Calculated properties

Within WC, Na5CuN2 [I4/mmm] (+1% uniaxial strain along [001], other dimensions held) is found to have an average DOS within approximately ±0.2 eV of the Fermi level of 0.427 states/eV per atom, an energy relative to the unstrained structure of 0.837 meV/atom and an axial stress under uniaxial loading (tensile positive) of 1.118 GPa.